Crystal & Case & Theory & Remark & sum of the sphere-projected local magnetic moments on the HfF5 at 17.8 fs [μ_B] & sum of the sphere-projected local magnetic moments on the HfF5 at 37.3 fs [μ_B] & sum of the sphere-projected local magnetic moments on the HfF5 at 58.3 fs [μ_B] & sum of the sphere-projected local magnetic moments on the HfF5 at 79.3 fs [μ_B] & sum of the sphere-projected local magnetic moments on the HfF5 at 101.8 fs [μ_B] & sum of the sphere-projected local magnetic moments on the HfF5 at 125.8 fs [μ_B] \\
\hline
rearranged form of amorphous HfO2 with F, then modified (added HF: 6.7 per nm²) & recoil ejection of HfF5 from the surface, whole HfF5 group kicked away from the surface along its normal, ligands shared with neighbours included, 2 Hf-F and 3 F-Hf surface bonds, Hf 1.62 Å below the topmost atom, 1.19 nm² slab cell at 0 K, single trajectory, 12.83 eV recoil & r2SCAN molecular dynamics & may be off, as the trajectory didn't conserve energy well; a learned potential made the glass & 0.00 & 0.00 & 0.00 & 0.00 & 0.00 & 0.00 \\